Computed values

| Compound | System | Functional | Remark | (0/-2) charge transition level above the a-Al2O3 VBM [eV] |
|---|---|---|---|---|
| vacant O site near the boundary between non-crystalline Al2O3 and non-crystalline SiO2 | d = 5.2 Å from interface 1 into a-Al2O3, local coordination 4 × Al | HISS | one site in one model; the glass itself may hold the carrier; not converged with the cell's size; the same calculation in HSE06 missed its lab check | 5.86 |